Simulation summary

crystal & symmetry & system & theory & remark & magnetic moment per atom [μB/atom] \\
\hline
hexagonal Ta3Ti2CN4 & P-6m2 & on the lattice of Ta3V2CN4 & PBEsol+SOC & - & 0.04 \\
tetragonal Sc2NbVSi2 (scandium niobium vanadium silicide) & P-4m2 & - & HSE06 hybrid DFT & doubtful & 0.28 \\